optB88-vdW//rev-vdW-DF2 predicts that the reaction HfCp2Cl2* + H* → HfCp2Cl* + HCl* on Si-terminated HfSi(210) (axes b < c < a) (remark: the same calculation in rev-vdW-DF2 missed its lab check; freeing the products takes more than this barrier; no saddle, and the path may rise further; a reactant or product has no intact minimum) has a barrier along the proposed path, relative to the separately adsorbed reactants of 1.68 eV.